Simulation summary

HISS run on Fe2CoNi(11-20) surface (space group R3m), 6.2 Å film finished: calculated bandgap energy = 0.00 eV
DFT-PBEsol run on IrIn3(100) surface (space group Pnma), 11.2 Å film finished: surface formation energy = 1.18 J m-2